Computed values

NiHfP [No. 62] by DFT (r2SCAN) -> crystallographic density Dx 10.86 g/cc, decomposition energy ΔEd (compound minus competing phases) 47 meV per atom, cohesive energy 5.94 eV per atom, DOS at EF 0.44 per eV per atom
spinel Mg2GeO4, no spin by DFT (r2SCAN) -> crystallographic density Dx 4.39 g/cc, cohesive energy 5.23 eV per atom [lab value: Mg2GeO4 (spinel, Fd-3m): density = 4.389 g/cm³ (single crystal, 298 K)]
AlZr3N [No. 63] by r²SCAN, from the optical spectrum -> free-carrier plasma energy 3.73 eV
SiTe [No. 166], temperature: 300 by r²SCAN+rVV10 (remark: without scattering by electrons; metallic, and in good metals electrons carry most of the heat; the lattice part leaves out scattering by electrons, so may be too high) -> vdW-corrected r2SCAN phonon thermal conductivity κph in the direction of best heat conduction at room temperature 5.6 W/m-K, direction-averaged phonon thermal conductivity of the isotopically pure crystal at room temperature from the Boltzmann transport equation with r2SCAN 4.08 W/m-K, κ_lat along the a axis at room temperature from the phonon Boltzmann equation in r2SCAN 5.55 W/m-K, b-axis lattice thermal conductivity at room temperature from the Boltzmann transport equation with r2SCAN 5.55 W/m-K, κL,c(300 K) from DFT (r2SCAN) + phonon BTE 1.05 W/m-K